DFT results

Formula, Space group, Functional, Computed band gap [eV]
CuNiCr4S8, F-43m, r2SCAN, 0.00
VLiCs₂F₆, I4/mmm, HSE06, 3.56
MgCs₂I₄, Ama2, HSE06, 4.91
RuP₄H₄, C222₁, HSE06, 2.79
Be₂SrP₂, I4/mmm, r2SCAN+rVV10, 0.98
thortveitite-type Mn₂P₂O₇, -, HSE06, 5.09
Li2PtTe, F-43m, HSE06, 0.00
Cu₈Zr₃P₇, R3̄m, r2SCAN, 0.00